DFT results

| Compound | System | Functional | Remark | Result |
|---|---|---|---|---|
| non-crystalline RuO₂ skin on Ru(0001) carrying 3.8 OH groups per nm² (native oxide of ruthenium, modelled) | reaction O-H* + HfCpCl3 → O-HfCl3* + CpH (HfCpCl3 = trichloro(cyclopentadienyl)hafnium), surface cell area 1.57 nm² | r²SCAN+rVV10 | one patch of a glass that a learned potential made | length of the new Hf-O bond in the product 2.01 angstrom |
| α-cristobalite SiO₂(101) slab terminated with OCH₃ at 4.9 groups/nm² | reaction HfCl4 → HfCl3* + Cl* (opening one of the surface's Si-O bonds), surface cell area 1.63 nm² | r²SCAN+rVV10 | - | length of the new Hf-O bond in the product 1.97 angstrom; length of the new Cl-Si bond in the product 2.03 angstrom |
| hydroxylated h-La₂O₃(0001) with 10.0 OH nm⁻² | reaction HfCp(NMe2)3 → Hf(C5H5)(NMe2)2* + NMe2* (HfCp(NMe2)3 = (cyclopentadienyl)tris(dimethylamido)hafnium), surface cell area 1.20 nm² | r²SCAN+rVV10 | crowded by its periodic images; the slab has a lower form; the surface has many forms, and lower ones may exist | length of the new Hf-O bond in the product 2.25 angstrom; length of the new N-La bond in the product 2.63 angstrom |